orthorhombic ordered YAl0.5In0.5N2 in Pmm2 by revPBE (remark: doubtful: the cell and its end members may not have kept one structure) → alloy formation enthalpy from the Pmmm parent compounds Y3InN4 and Al3InN4 101.5 meV per atom